Calculated properties

Crystal, Space group, System, Method, Remark, Result
TiAlSnLaO6, F-43m, -, PBE, -, effective mass of electrons 1.50 m_e
AgYOS, I-4m2, -, PBE, -, ΔH_f -1.52 eV per atom
Mg5S2Se3, I-4m2, -, optB86b-vdW, -, computed bandgap 2.77 eV
NbMo2TaS8, P-6m2, at 2 GPa, r²SCAN+D3(BJ), -, unit cell dimension a 3.230 Å; unit-cell edge length c 23.86 Å; crystal density 5.563 g/cm^3; mean nearest-neighbour distance 2.426 Å; shortest center-to-vertex distance in the S coordination polyhedron 2.410 Å; longest center-to-vertex distance in the S coordination polyhedron 2.443 Å
V6CoNi, Pm-3, "+3% uniaxial strain along [001], other dimensions held", PBEsol, -, density of states within about 0.2 eV of the Fermi energy 1.082 states/eV per atom; strain energy E_s 12.97 meV/atom; stress along the uniaxial loading direction (positive for tension) 11.31 GPa
GaAl3N4, Pm, +2% biaxial strain in the (010) plane, r²SCAN, without LO-TO splitting, highest-frequency Γ mode without LO–TO splitting 727 cm⁻¹
ZnHf, Pm-3m, -, PBEsol, without LO-TO splitting, highest-frequency Γ mode without LO–TO splitting 169 cm⁻¹
HfZrO4, Cmmm, -, LAK, doubtful: it includes the strain energy of another functional's geometry, E − E(Pc) 27.68 meV/atom